First-principles data

Task: estimate the r2SCAN+U result for InMoO₃ (indium molybdenum oxide) [P1̄, no. 2].
Answer: calculated E_g (direct) 1.68 eV

Task: estimate the HSE06 result for Ba₅P₂F₄ [P3m1, no. 156].
Answer: calculated E_g (direct) 1.69 eV and calculated E_g (with SOC) 1.69 eV

Task: estimate the r2SCAN+rVV10 result for WOI₂ [Pm, no. 6].
Answer: calculated E_g (direct) 0.97 eV

Q: What does r2SCAN+U give for Ni₂MoO₅ (nickel molybdenum oxide) [P1̄, no. 2]?
A: The calculated E_g (direct) is 2.20 eV.

Q: What does HSE06 give for CsAgBr₂ (cesium silver bromide) [Cmcm, no. 63]?
A: The calculated E_g (direct) is 3.73 eV.

Q: What does r2SCAN+U give for Li₇Mn₂₀O₄₀ (lithium manganese oxide) [Cm, no. 8]?
A: The calculated E_g (direct) is 0.87 eV.

Q: What does HSE06 give for La4GdO7 [R-3m]?
A: The calculated E_g (direct) is 0.73 eV.

Q: What does HSE06 give for K₄(S₂)(CO₃) [Amm2, no. 38]?
A: The calculated E_g (direct) is 3.25 eV.

Q: What does HSE06 give for K3SmSb2 [Ibam] (remark: 4f levels left out)?
A: The calculated E_g (direct) is 1.68 eV and the calculated E_g (with SOC) is 1.61 eV.

Q: What does HSE06 give for CoInO₃ (cobalt indium oxide) [Cmcm, no. 63]?
A: The calculated E_g (direct) is 2.36 eV.

Q: What does HSE06 give for Mg₂InRuO₆ (magnesium indium ruthenium oxide) [R3, no. 146]?
A: The calculated E_g (direct) is 2.73 eV.

Q: What does r2SCAN give for LuRhO₃ (lutetium rhodium oxide) [C2/c, no. 15] (no spin)?
A: The calculated E_g (direct) is 1.81 eV.
In experiments on LuRhO3 (perovskite, Pnma), the band gap is 2.2 eV (approximate value).

Q: What does HSE06 give for HgZnAs₂ (mercury zinc arsenide) [P4₂/m, no. 84]?
A: The calculated E_g (direct) is 0.92 eV and the calculated E_g (with SOC) is 0.92 eV.

Q: What does HSE06 give for K2Ag4Te3 [C2/m]?
A: The calculated E_g (direct) is 0.75 eV and the calculated E_g (with SOC) is 0.66 eV.

Task: estimate the r2SCAN result for GeTaO₄ [Cmcm, no. 63].
Answer: calculated E_g (direct) 3.34 eV

Q: What does r2SCAN give for Ca2La2O5 [C2/m]?
A: The calculated E_g (direct) is 3.97 eV.

Q: What does HSE06 give for NaAgMoO₄ (sodium silver molybdenum oxide) [Imma, no. 74]?
A: The calculated E_g (direct) is 4.14 eV, the calculated E_g (with SOC) is 3.93 eV, the D_calc is 4.85 g cm⁻³ and the decomposition energy (negative if stable) is -1 meV/atom.

Q: What does HSE06 give for La2FeMoO6 [P21/c]?
A: The calculated E_g (direct) is 1.39 eV, the D_calc is 6.90 g cm⁻³ and the decomposition energy (negative if stable) is 25 meV/atom.
In the lab, LaFe0.5Mo0.5O3 (alloy, orthorhombic perovskite, Pbnm, Pnma) shows an optical gap of 2.03 eV (ceramic, 298 K, direct allowed transition, diffuse reflectance).

Task: estimate the r2SCAN+U result for Li₈Mn₃Ti₄O₁₅ (lithium manganese titanium oxide) [Cmc2₁, no. 36].
Answer: calculated E_g (direct) 1.91 eV

Task: estimate the HSE06+D3 result for Cd₂SbAs [Pca2₁, no. 29].
Answer: calculated E_g (direct) 0.81 eV, D_calc 6.97 g cm⁻³ and decomposition energy (negative if stable) 3 meV/atom

Q: What does r2SCAN give for La₂Ge₂VN₅ [C2/c, no. 15]?
A: The calculated E_g (direct) is 1.46 eV.

Q: What does r2SCAN+U give for Sr3NiO4 [Pmmm]?
A: The calculated E_g (direct) is 1.54 eV.

Q: What does HSE06 give for Cs₂Ag₃HfF₁₂ (cesium silver hafnium fluoride) [C2, no. 5]?
A: The calculated E_g (direct) is 2.73 eV.

Task: estimate the r2SCAN+rVV10 result for YTaF8 [Pm-3m].
Answer: calculated E_g (direct) 4.28 eV

Q: What does r2SCANh give for LaCoO₃ (lanthanum cobalt oxide) [P1̄, no. 2]?
A: The calculated E_g (direct) is 1.94 eV, the D_calc is 7.20 g cm⁻³ and the decomposition energy (negative if stable) is -34 meV/atom.
As measured, LaCoO3 (R-3c) has a density of 7280 kg/m³ (298 K, theoretical density from lattice constants). As measured, LaCoO3 (perovskite, R-3c) has a band gap of 0.5 eV (low-spin state, t2g to eg gap).

Q: What does PBEsol give for K₂CoP (potassium cobalt phosphide) [Amm2, no. 38]?
A: The calculated E_g (direct) is 0.29 eV.

Q: What does r2SCAN+rVV10 give for Ta(CN₂)N [Pmn2₁, no. 31]?
A: The calculated E_g (direct) is 2.05 eV.

Task: estimate the r2SCAN result for ScGaN₂ (scandium gallium nitride) [Pna2₁, no. 33] (no spin).
Answer: calculated E_g (direct) 3.67 eV

Task: estimate the r2SCAN+rVV10 result for ZrSnS₄ (zirconium tin sulfide) [C2/m, no. 12].
Answer: calculated E_g (direct) 1.09 eV

Task: estimate the r2SCAN+U result for LiCu3MnTeO6 [C2].
Answer: calculated E_g (direct) 1.02 eV

Q: What does r2SCAN give for BaAuGaSe₃ (barium gold gallium selenide) [C222₁, no. 20]?
A: The calculated E_g (direct) is 2.54 eV.

Task: estimate the r2SCAN result for LaHfNbO₅ (lanthanum hafnium niobium oxide) [Pca2₁, no. 29].
Answer: calculated E_g (direct) 1.69 eV